DFT results

the O interstitial at the asymmetric Σ75 (3 4̄ 0)/(2 1̄1 10) GB (θ = 52.2°) in CsCl-structured NiAl (site ranked 73 of 141 from the most stable by a learned potential, 0.81 solute atoms per nm²) was studied in GGA-PBEsol (remark: not checked against measurements; it moved off that site as it relaxed; may depend on the cell's size), where its energy change on segregation from the most stable site in bulk NiAl (negative for binding) equals -1.33 eV.